First-principles data

Crystal & Space group & Case & Method & Remark & Result \\
\hline
Cr2Co & I4/mmm & - & GGA-PBEsol & - & lowest q = 0 optical phonon frequency ν_opt (minus sign if imaginary) 165.3 cm-1 \\
ZrTaC2 & R-3m & neutral B interstitial, 32-atom cell, from the pure elements & DFT-LDA & doubtful: it includes the strain energy of another functional's geometry & E_form 2.40 eV \\